Calculated properties

## GaScO3 (R-3, #148)
DFT-PBEsol results
density: 5.076 g/cm³
mean distance to the nearest neighbour: 1.969 Å
lattice constant a: 5.165 Å
lattice constant c: 13.82 Å
mean distance from the Sc site to its 6 nearest neighbours: 2.117 Å

## ordered In0.5Ga0.25Al0.25P (Cm, #8)
DFT-PBEsol results
density: 4.106 g/cm³
mean distance to the nearest neighbour: 2.404 Å
lattice constant a: 13.31 Å
lattice constant b: 4.007 Å
lattice constant c: 6.932 Å
β of the conventional cell: 100.0 °

## ordered WS0.5Se1.5 (P-6m2, #187), P-6m2 configuration, 15% heteroatomic pairs
PBE+D3(BJ) results
density: 9.168 g/cm³
mean distance to the nearest neighbour: 2.504 Å
lattice constant a: 3.247 Å
lattice constant c: 25.27 Å

## Ti3MoSi3Ge (Pm, #6)
DFT-PBE results
density: 5.467 g/cm³
mean distance to the nearest neighbour: 2.495 Å
lattice constant a: 5.019 Å
lattice constant b: 3.631 Å
lattice constant c: 7.049 Å
β of the conventional cell: 110.4 °

## Sc5BN6 (R32, #155)
DFT-r2SCAN results
density: 3.541 g/cm³
mean distance to the nearest neighbour: 1.867 Å
lattice constant a: 6.026 Å
lattice constant c: 14.30 Å
mean distance from the Sc site to its 4 nearest neighbours: 2.168 Å

## PbTiO3 (I4/mcm)
DFT-PBE results
density: 8.054 g/cm³
mean distance to the nearest neighbour: 2.132 Å
lattice constant a: 5.606 Å
lattice constant c: 7.953 Å
mean distance from the Pb site to its 12 nearest neighbours: 2.807 Å
measured: PbTiO3 (macedonite, tetragonal, P4mm): density 7.82 g/cm³ (natural mineral)

## GaSbSe2Te (R3m)
PBE+D3(BJ) results
density: 6.242 g/cm³
mean distance to the nearest neighbour: 2.736 Å
lattice constant a: 3.972 Å
lattice constant c: 27.87 Å
mean distance from the Ga site to its 3 nearest neighbours: 2.586 Å

## Cu2NBr (P3m1, #156)
DFT-PBE results
density: 5.500 g/cm³
mean distance to the nearest neighbour: 2.055 Å
lattice constant a: 3.361 Å
lattice constant c: 6.819 Å
mean distance from the Cu site to its first shell of neighbours: 1.932 Å